DFT results

BaPdSeS [#11] / AM05 / enthalpy of formation: -1.2 eV atom⁻¹